DFT results

Q: What does r2SCAN give for ZrO(SO4) (Pnma)?
A: The electron DOS effective mass is 2.5 m₀, the 300 K effective density of conduction-band states N_C is 1e+20 cm^-3, the ΔE to next CB is 0.00 eV, the effective mass (holes) is 1.9 m₀, the m*_DOS,h is 7.9 m₀ and the 300 K effective density of valence-band states N_V is 5.5e+20 cm^-3.

Q: What does r2SCAN give for CsSrTaO4 (P21/m)?
A: The electron DOS effective mass is 0.54 m₀, the 300 K effective density of conduction-band states N_C is 1e+19 cm^-3, the ΔE to next CB is 1.11 eV, the effective mass (holes) is 5.9 m₀, the m*_DOS,h is 11 m₀ and the 300 K effective density of valence-band states N_V is 9.1e+20 cm^-3.